We ran DFT-r2SCAN on the (100) facet of HfNb₂Sn (space group P2₁/m) (12.7 Å thick layer) and found that its surface energy is 2.19 J/m2.

We ran DFT-HSE06 on Pt5Al (space group P-62m) and found that its density of states within about 0.4 eV of the Fermi level is 0.693 states/eV per atom.

When a selenium-for-oxygen substitution (Se_O) in Li₂CuO₂ (lithium cuprate) (space group C2/m) (substituted fraction x = 1/12) is calculated with SevenNet-l3i5 (machine-learned potential), the substitution energy is 3.26 eV.

We ran DFT-HSE06 on Mg4IrPtAl2 (space group P-6m2) (remark: doubtful: it includes the strain energy of another functional's geometry) and found that its formation energy is -0.70 eV/atom.

We ran HSE06+D3 on a sheet of VOF2 (space group Imm2) (3 layers) and found that its theoretical band gap is 3.67 eV.

We ran DFT-r2SCAN on the (010) surface of YWO4 (space group C2/c) (16.4 Å film) and found that its mean distance to the nearest neighbour is 1.947 Å, its distance between the film's outermost nuclei is 15.73 Å and its shortest distance between two atoms is 1.799 Å.

We ran MACE-MPA-0 (machine-learned potential) on Pd3Au4 (space group Immm) and found that its shear modulus (Hill average) is 37.83 GPa, its Young's modulus (Hill average) is 104.2 GPa, its Poisson's ratio (Hill average) is 0.378, its longitudinal speed of sound in a polycrystal is 3.518 km/s, its transverse speed of sound in a polycrystal is 1.559 km/s and its elastic Debye temperature is 204.2 K.

When a neutral missing yttrium atom (v_Y) (site 4 of 4) in Y₅Ga₃ (space group C2/m) (32-atom host supercell) is calculated with DFT-PBEsol, the density of states within about 0.4 eV of the Fermi level is 1.035 states/eV per atom.